Simulation summary

[r2SCAN+rVV10] Nb2VS4 (Pmmn): E_f = -1.37 eV/atom
[r2SCAN+U] SrNiIn2O5 (C2/m): E_f = -2.02 eV/atom